DFT results

α-quartz SiO2 [P3221], Al on Si's site next to Sn on Si's site, charge 0, spin 1/2, about C1 symmetry, nucleus: Si with 4 O at 1.59 to 1.62 Å, 3.34 Å from the atom with the most spin / DD-PBE0 on HSE06 geometries (remark: HSE06, which gave the structure, may spread the hole too far; the isotropic part lacks core polarization) / A_iso(²⁹Si): 0.97 MHz / ²⁹Si dipolar hyperfine coupling T (A∥ = a_iso + 2T): -0.40 MHz
4H-silicon carbide [P6_3mc], silicon on the carbon site adjacent to a titanium substitutional on silicon, 4H polytype, charge +3, spin 1/2, on the quasi-cubic site of C and the quasi-cubic site of Si, about Cs symmetry, nucleus: Si with 4 C at 1.85 to 1.92 Å, 2.81 Å from the atom with the most spin, mean of 2 alike / r²SCAN on HSE06 geometries (remark: the ground state is unsure; the isotropic part lacks core polarization) / A_iso(²⁹Si): -10.6 MHz / ²⁹Si dipolar hyperfine coupling T (A∥ = a_iso + 2T): -0.35 MHz
diamond cubic Si [Fd-3m], Ga on Si's site next to Pt on Si's site, charge 0, spin 1/2, about Cs symmetry, nucleus: Si with 3 Si at 2.34 to 2.36 Å and 1 Ga at 2.39 Å, 4.01 Å from the atom with the most spin / r²SCAN on HSE06 geometries (remark: the isotropic part lacks core polarization) / A_iso(²⁹Si): -31.8 MHz / ²⁹Si dipolar hyperfine coupling T (A∥ = a_iso + 2T): -5.79 MHz
theta-alumina, hafnium substitutional on aluminum adjacent to a silicon substitutional on aluminum, charge -1, spin 1/2, on the Al site with 4 O at a mean 1.77 Å and the Al site with 6 O at a mean 1.93 Å, about Cs symmetry, nucleus: Si with 4 O at 1.68 to 2.11 Å, part of the defect, 2.63 Å from the atom with the most spin / PBEsol on HSE06 geometries (remark: the isotropic part lacks core polarization) / A_iso(²⁹Si): -32.7 MHz / ²⁹Si dipolar hyperfine coupling T (A∥ = a_iso + 2T): -1.74 MHz